ωB97M(2)//PBE0-D3(BJ) run on gas-phase reaction SbCl2(OiPr) → SbCl2 + OiPr (remark: not checked against measurements) finished: BDE_298 = 323.2 kJ/mol
PBEsol run on Ir_5/AlN(10-10) (clean surface), adsorption only, no surface reaction (remark: the same calculation in r2SCAN+rVV10 missed its lab check; a larger cell may hold a lower, longer shape) finished: energy of the heaped or upright form less the flat-lying form = -0.33 eV
r²SCAN+rVV10//rev-vdW-DF2 run on TaF3 adsorbed on N-terminated ε-TaN(10-11) (remark: the same calculation in rev-vdW-DF2 missed its lab check) finished: adsorption energy E_ads (negative = bound) = -5.39 eV, formation energy relative to Ta(s), HF(g) and H2(g) = -6.07 eV
r²SCAN run on amorphous In-Ga-Zn-O (In:Ga:Zn = 1:2:1), Ga atom (bonded to 5 O; 3.87 Å from the defect) at an O vacancy holding one H (charge +1; as H on metal; the missing O was bonded to 1 In and 2 Ga; nearest metals Ga at 1.9 Å, In at 2.0 Å, Ga at 2.9 Å, In at 3.1 Å and Zn at 3.3 Å) (remark: such values missed their lab check; a learned potential made the glass; includes a lasting rearrangement of the glass) finished: ⁷¹Ga quadrupole coupling constant (C_Q) = 23.4 MHz, EFG tensor asymmetry = 0.07
ωB97M-V/SMD//B3LYP-D4 run on aqueous cleavage of the Si-O bond of Si((CH2)3NH2)(OH)2-OSiH3 (a cluster model of a low-k film or a silane's monolayer) by water, 3 additional explicit water molecules, pure water, associative mechanism (remark: this method missed its lab check) finished: effective activation Gibbs energy at 25 °C (maximum rise above the lowest preceding minimum, reactants included) = 64.5 kJ/mol, per-bond log10 TST rate (rate in s⁻¹) in water alone at T = 25 °C = 1.5
r²SCAN run on zinc blende AlN with Ca on 33.3% of the cation sites and Ta on 16.7% of the cation sites, stress-free, one quasi-random Al24Ca16Ta8N48 cell (remark: not checked against measurements) finished: energy above the wurtzite phase = 67.9 meV per formula unit
r²SCAN+rVV10 run on bare Rh(111) surface, surface Rh atom (bonded to 9 Rh, and to N of the adsorbate; 0.3 Å above the adsorbate-free surface's top heavy atom; one of 2 alike) beside intact adsorbed Ta(NMe2)5, adsorbate coverage of 1.01 per nm² (remark: at best metastable, as a reacted form is lower) finished: shortest Rh–Rh bond length = 2.66 Å, largest bonded Rh–Rh distance = 2.85 Å, Rh(surface)-N(adsorbate) bond distance = 2.17 Å
r²SCAN with HSE06 band edges run on Al3YN4 in Cm, monoclinic, iron replacing yttrium (FeY), alloy with ordered site occupancies (remark: this method missed its lab check on levels) finished: zero-phonon line for electron capture in charge state +1 = 2.59 eV, relaxation energy E_rel (electron capture, initial charge +1) = 0.62 eV, average phonon energy for electron capture in charge state +1 = 86 meV, lower bound on the electron–phonon coupling strength (Huang–Rhys S) for electron capture at defect charge +1 = 7.3, classical electron capture barrier for charge state +1 = 1.56 eV, full width at half maximum of the emission band at 300 K for electron capture at charge +1 = 0.56 eV
ωB97M-V//ωB97X-D3(BJ) run on the gas-phase abstraction BBr3 + CH3 → BBr2 + CH3Br (remark: this method missed its lab check on activation energies; the saddle lies below the separated products) finished: enthalpy of activation at 298 K (doublet pathway, from separated reactants) = 114.5 kJ/mol
RPBE on r²SCAN+rVV10 geometries run on one iron atom on an unsupported 1H-phase MoSe2 monolayer with one selenium vacancy on the upper side (remark: the same calculation in r2SCAN+rVV10 missed its lab check) finished: E_ads at the most favorable site, referenced to the isolated atom, positive for binding = 3.08 eV, E_TS − E_free atom for penetration through the sheet = -0.55 eV, energy at the global minimum site vs. adatom on the pristine sheet = -1.91 eV, energy difference between the penetration transition state and an adatom on the pristine sheet, positive if the transition state is higher = 0.62 eV
r²SCAN+rVV10 run on organosilicate glass (SiCOH) with one methyl group to each Si (modelled as Si22C22O33H66), one HF molecule, at one cell's bottleneck, centred 0.51 Å from the nearest atom of the undisturbed glass, closest contact H to O 1.57 Å, at the transition state (remark: the glass is a bond-switching model; a lower path may be missing) finished: highest harmonic vibrational wavenumber of the guest in the rigid glass = 3350 cm^-1, 2nd highest harmonic eigenfrequency of the guest with the glass immobilised = 840 cm^-1, ω_harm of the guest (3rd highest mode, fixed host) = 740 cm^-1, ω_harm of the guest (4th highest mode, fixed host) = 240 cm^-1, ω_harm of the guest (5th highest mode, fixed host) = 130 cm^-1
HSE06 on r²SCAN geometries run on amorphous In-Ga-Zn-O (In:Ga:Zn = 2:1:1), O atom (bonded to 2 In and 1 Ga at 1.87 to 2.10 Å), pristine, quenched model 3 (remark: such values missed their lab check; a learned potential made the glass) finished: ¹⁷O quadrupole coupling C_Q (eQV_zz/h) = 4.36 MHz
r²SCAN + T-matrix run on aluminum antimonide, nitrogen replacing antimony (NSb), charge state q = 0 (remark: not checked against measurements) finished: phonon frequency at the scattering resonance = 3.2 THz
transition-state theory on rev-vdW-DF2//r²SCAN+rVV10 run on amorphous Si3N4 with 4.3×10¹⁴ cm⁻² NH2 and 4.3×10¹⁴ cm⁻² NH, reaction [C4H11N]* + HfCl4 → [C4H11N]·HfCl4 at a full inhibitor layer of butylamine (bound by BuNH2 → C4H11N*; 1.7 per nm²), less one molecule per cell,, 10 Pa gas pressure, 1.16 nm² cell (remark: not checked against measurements; its edge-sharing tetrahedra may be unusually reactive; one patch of a glass that a learned potential made; the reference layer relaxed to a lower form; the slab has a lower form; with estimated vibrations) finished: log10 of the net rate per site in s⁻¹ at 150 °C, ignoring competing reactions = -15.8, log10 of the net rate per site in s⁻¹ at 250 °C, ignoring competing reactions = -9.0, log10 of the net rate per site in s⁻¹ at 350 °C, ignoring competing reactions = -5.1
LAK on r²SCAN geometries run on InGaZnO4 (R3m) with Ti on 6.25% of the Zn sites (7.7×10²⁰ cm⁻³), crystal with Ga and Zn in separate layers, periodic array of neutral dopants, at the undoped r2SCAN lattice, no spin-orbit coupling (remark: not checked against measurements) finished: mean energy of the third-lowest Ti d level in the conduction band (above the valence band edge) = 4.75 eV, bottom of the third-lowest Ti d level in the conduction band (above the valence band edge) = 4.66 eV, top of the third-lowest Ti d level in the conduction band (above the valence band edge) = 4.91 eV, filling of the third-lowest Ti d level in the conduction band = 0.0 %, share on Ti of the third-lowest Ti d level in the conduction band = 54 %
transition-state theory on r²SCAN+rVV10 run on pristine (100) surface of TiN, tricarbonyl(trimethylenemethane)ruthenium adsorbed on a full inhibitor layer of thiophene (bound by thiophene → C4H3S* + ½ H2; 3.9 per nm²), less one molecule per cell,, 10 Pa gas pressure, 1.78 nm² cell (remark: not checked against measurements; with estimated vibrations) finished: log10 θ_eq of the intact molecule at 250 °C, neglecting reactions = -1.5
r²SCAN+rVV10 run on H-decorated MoS2 single layer, 11.5 H adatoms per nm², surface area of 1.40 nm² per cell (remark: a rebuilt layer, which a real surface needn't reach) finished: pre-modification mean Bader charge of surface Mo that becomes bonded to 2 added H = 1.33 e, q_Mo from Bader analysis, averaged over surface Mo with 2 bonded added H, after modification = 1.34 e, mean d(Mo–S) of intact back bonds, pre-modification, surface Mo receiving 2 added H = 2.403 Å, mean bond distance from surface Mo carrying 2 added H to its back-bonded S neighbours, intact bonds, after modification = 2.394 Å
B2GP-PLYP-D3(BJ)//ωB97X-D3(BJ) run on gas-phase dissociative electron attachment e⁻ + InCl3(OMe2) → InCl2(OMe2)⁻ + Cl (remark: not checked against measurements) finished: E_th (thermochemical, 0 K) = 1.05 eV
HSE06 (relaxed in HSE06) run on single F-for-O substitution in an amorphous oxide with cation composition In:Ga:Zn = 1:1:2, Fermi level at E_c, reference states 1/2 F2 and 1/2 O2, first shell of the O site before defect formation: Ga 1.90 Å, Zn 2.08 Å, In 2.09 Å, Zn 2.25 Å (remark: a learned potential made the glass; not checked against measurements; one site in one model; includes a lasting rearrangement of the glass) finished: defect formation energy, q = +1 = -0.47 eV
PBEsol on r²SCAN+rVV10 geometries run on shorted capacitor of wurtzite Al0.67Sc0.33N (0001) on Ti-ended TiN(111) and under Ru(0001), 8 cation planes thick, ordered alloy with zigzag chains of the rarer cation, rock-salt TiN and hcp Ru strained to fit the film, abrupt single-domain model, at the bottom electrode (remark: the same calculation in r2SCAN+rVV10 missed its lab check; the bottom electrode is strained by up to 5.6%; includes any change in the interface's bonding) finished: ΔΦ_B for electrons (P away from electrode − P toward electrode) = -0.91 eV
r²SCAN+rVV10 run on AlN constrained to the flat-layered hexagonal structure with Sc (50% of total cations) progressively filling consecutive cation layers stacked along [0001], fully relaxed Al24Sc24N48 supercell finished: average Bader charge of Sc = 1.88 e, average Bader charge of Al = 2.50 e, average Bader charge of N = -2.19 e
r²SCAN run on single N-for-O substitution in an amorphous oxide with cation composition In:Ga:Zn = 1:1:4, at an O site with original Zn–O bond lengths of 1.99, 2.03, 2.04 and 2.09 Å (remark: a learned potential made the glass; not checked against measurements, and a related check on crystals missed; the RPA puts such levels lower in energy; one site in one model) finished: charge-state transition level (+/-) under the CBM = 0.82 eV
r²SCAN run on monoclinic (P21/c) ZrO2 with Sc on 6.25% of the cation sites and compensating vacancies on 1.56% of the O sites, clamped to the polar phase's (111) plane at -1% biaxial strain, in its own lowest orientation, one quasi-random Zr30Sc2O63 cell (remark: not checked against measurements; the monoclinic phase is strongly distorted) finished: shortest edge length of the pseudo-cubic unit cell = 5.090 Å, intermediate pseudocubic lattice constant = 5.192 Å, longest pseudocubic lattice constant = 5.393 Å
r²SCAN on HSE06 geometries run on rutile TiO2 in P42/mnm, vacancy of Ti, charge -3, spin 1/2, about C1 symmetry, nucleus: O with 2 Ti at 1.75 to 1.85 Å, 2.8 Å from the atom with the most spin (remark: this charge is never the stable one) finished: C_Q(¹⁷O) = -0.79 MHz, site spin magnetisation (Voronoi-cell integration) = 0.027 electrons